Computed values

ωB97M-V//r2SCAN+rVV10 gives the etch step (*N)2(*NH)Si(NH2) + HF(g) + MeOH(g) → (*N)2(*NH)SiF + CH3OH(g) + NH3(g) (HF replacing NH2, with MeOH as the proton's relay) on β-Si3N4(0001) with 6.0 NH2 and 6.0 NH per nm² (1.50 nm² cell) (remark: not checked against measurements; a proton is already shared or passed in the adsorbed state; other bonds change too) a coadsorption energy of the two molecules before reaction (negative = bound) of -1.29 eV.

RPBE//r2SCAN+rVV10 gives the etch step (*O)2Si(OH)2 + HF(g) + MeOH(g) → (*O)2SiF(OH) + CH3OH(g) + H2O(g) (HF replacing OH, with MeOH as the proton's relay) on α-quartz SiO2(0001) with 9.7 geminal silanols per nm² (1.44 nm² cell) (remark: not checked against measurements) a coadsorption energy of the two molecules before reaction (negative = bound) of -0.49 eV, an E_rxn, isolated reactants to isolated products of -0.15 eV, a ΔE (separated reactants → separated products, best site) of -0.20 eV, an energy change from the separated reactants to the products as adsorbed, desorption not included of -0.53 eV and a co-desorption energy of the two gaseous products of 0.37 eV.